First-principles data

Calculations on the fourth transition state in the aqueous cleavage of the Si-C bond of Si(OH)F2-CH2SiH3 (a cluster model of SiC or SiCO) by HF2⁻ (3 further explicit waters, etchant at 1 mol/L, associative path; at this point: Si-C breaks and H transfer) with ωB97M-V/SMD//B3LYP-D4 yield a WBI of the Si–C bond to the leaving group of 0.35, an intrinsic atomic orbital partial charge on the central silicon atom of 1.98 e and an intrinsic atomic orbital (IAO) charge of the departing carbon of -1.10 e.
With transition-state theory on rev-vdW-DF2//r2SCAN+rVV10, we obtain for HfCl4 adsorbed on a full inhibitor layer of (dimethylamino)trimethylsilane (bound by SiMe3(NMe2) → SiC3H9* + C2H6N*; 0.8 per nm²) on bare amorphous HfO2 (1.19 nm² cell, gas at 10 Pa) (remark: not checked against measurements; one patch of a glass that a learned potential made; with estimated vibrations) a common logarithm of the fraction of sites occupied by the intact molecule at equilibrium at 250 °C, disregarding reactions of 0.0.
Calculations on a C–Ge defect pair (C(N)–Ge(Si)) in β-trisilicon tetranitride (charge 0, spin 1/2, on the N site with 3 Si at a mean 1.73 Å, about Cs symmetry, nucleus: N with 3 Si at 1.73 Å, 2.88 Å from the atom with the most spin, mean of 2 alike) with HSE06 hybrid DFT yield a ¹⁴N Fermi contact hyperfine constant of 2.32 MHz, a nitrogen-14 anisotropic hyperfine parameter (A∥ − a)/2 of 0.83 MHz, a ¹⁴N quadrupole coupling constant e²qQ/h of -2.28 MHz, an electric field gradient asymmetry parameter of 0.11, a spin-up minus spin-down electron count in the atom's Voronoi cell of 0.012 electrons and a spin-up minus spin-down s occupation in the atom's PAW sphere of 0.001 electrons.
Calculations on the gas-phase protolysis Ru(C2H5)Cp(CO)2 + HCOOH → Ru(C2H5)(HCOO)(CO)2 + CpH with ωB97X-D3(BJ) yield a reaction entropy ΔS_r (298 K, 1 bar) of 4.8 J/(mol K) and a zero-point vibrational energy contribution to the heat of reaction of -3.2 kJ/mol.
Calculations on interstitial P in scandium trialuminide (Al3Sc) [#221] (most stable site, P next to 5 Al and 4 Sc, host Al displaced off the lattice sites) with r2SCAN meta-GGA yield a Bader charge on P of -2.72 e and a phosphorus atomic volume V from Bader partitioning of 25.5 Å^3.
With r2SCAN-D4//ωB97X-D3(BJ), we obtain for the gas-phase dissociative electron attachment e⁻ + Ta(NEt)Cl3 → TaCl3⁻ + NEt (remark: not checked against measurements; a ground state's spin is unsure) a 0 K thermochemical limit for the reaction of 4.75 eV.
Calculations on the isolated neutral Se–Nb diatomic system (lowest electronic state found, classical scattering by the repulsive part of the potential, Nb striking Se at rest, by laboratory energy) with scalar-relativistic r2SCAN (remark: not checked against measurements) yield a nuclear stopping cross-section S_n(E) at E = 218 eV of 500 eV Å², a nuclear stopping cross-section S_n(E) at E = 653 eV of 930 eV Å², a nuclear stopping cross-section S_n(E) at E = 2176 eV of 1640 eV Å² and a nuclear stopping cross-section S_n(E) at E = 6529 eV of 2620 eV Å².
Calculations on a Si atom (bonded to 3 Cl and Si; one of 2 alike) of intact adsorbed Si2Cl6 on bare Ru(0001) (coverage 0.99 per nm²) with PBEsol ΔSCF on r2SCAN+rVV10 geometries (remark: not checked against measurements; at best metastable, as a reacted form is lower) yield a ΔBE(Si 2p3/2) vs. Si bonded to 3 Cl and Si in Si2Cl6(g) after adding Φ of the adsorbate-free surface of -1.24 eV.